crystal & system & functional & remark & result \\
\hline
ZrO$_{2}$(-111) (monoclinic, hydroxylated, bridging OH at 4.5 nm⁻²) & surface Zr atom (bonded to 6 O, and to C of the adsorbate; 1.8 Å below the adsorbate-free surface's top heavy atom) beside intact adsorbed AlEt3, adsorbed at an areal density of 0.75/nm² & HSE06 ΔSCF on r2SCAN+rVV10 geometries & its lab check passed, but had no case like this; a bond of the surface opens; less sure, as electrons probably drifted into a level that the hole pulls down; less sure for a transition metal in a compound & XPS chemical shift of Zr 3d5/2 from the substrate component 0.07 eV \\
hydroxylated monoclinic HfO2(001), with 7.6 bridging OH per nm² & Zr atom (in C9H17N2Zr; bonded to H, 2 N and 6 C, and to 3 O of the surface) of the adsorbed product of the step O-H* + ZrCp(NMe2)3 → O-Zr(C5H5)(NMe2)2* + HNMe2, coverage 0.95 per nm² & PBEsol ΔSCF on r2SCAN+rVV10 geometries & not checked against measurements; the product may have lower forms; less sure for a transition metal in a compound & Zr 3d5/2 chemical shift relative to Zr bonded to 3 N and 5 C in gaseous cyclopentadienyltris(dimethylamido)zirconium 0.96 eV \\
bare TiN(100) & Zr atom (in Cl3Zr; bonded to 3 Cl, and to N of the surface) of the adsorbed product of the step ZrCl4 → ZrCl3* + Cl*, coverage 0.86 per nm² & r2SCAN ΔSCF on r2SCAN+rVV10 geometries & not checked against measurements; the product may have lower forms; less sure for a transition metal in a compound & work-function-corrected Zr 3d5/2 binding energy shift vs. Zr with 4 bonded Cl neighbours in ZrCl$_{4}$ vapour (Φ of the adsorbate-free surface added) -6.32 eV; Zr 3d5/2 binding-energy shift excluding final-state relaxation, with the pre-adsorption surface work function added (reference: Zr bonded to 4 Cl in gas-phase ZrCl$_{4}$) -2.65 eV; final-state (FS) term of the Zr 3d5/2 CLS (ref. Zr bound to 4 Cl in ZrCl$_{4}$ gas, adsorbate-free surface WF added) -3.67 eV \\
clean amorphous Al$_{2}$O$_{3}$ & Zr atom (bonded to 4 Cl, and to 2 O of the surface) of intact adsorbed ZrCl4, adsorbed at an areal density of 0.90/nm² & PBEsol ΔSCF on r2SCAN+rVV10 geometries & not checked against measurements; one small patch, and a learned potential made the glass; at best metastable, as a reacted form is lower; less sure for a transition metal in a compound & Zr 3d5/2 chemical shift referenced to the zirconium atom bonded to 4 Cl in the free ZrCl$_{4}$ molecule -0.99 eV \\